{"formula": "Co₆InZn₅", "sg": "P2/m", "xc": "r2SCAN meta-GGA", "formation energy [eV/atom]": 0.06}
{"formula": "Rh₃Si₂Y", "sg": "Imma", "xc": "r2SCAN meta-GGA", "formation energy [eV/atom]": -1.13}